DFT results

Hg2Ag3 (space group C2/m) was studied in r2SCAN meta-GGA, where its average Hg-site bond length (12 nearest neighbors) equals 3.010 angstrom.